When a Zn atom (bonded to 4 O; 3.95 Å from the defect) at interstitial H (charge -1; as H on metal; nearest metals Zn at 1.7 Å, Zn at 1.8 Å, Zn at 2.7 Å, Zn at 3.0 Å and Zn at 3.3 Å) in amorphous GaZnO_x (Ga/Zn = 1/2) is calculated with HSE06 on r2SCAN geometries (remark: such values missed their lab check; a learned potential made the glass; usually not the lowest form at this charge; includes a lasting rearrangement of the glass), the nuclear quadrupole coupling constant C_Q of ⁶⁷Zn is -39.1 MHz.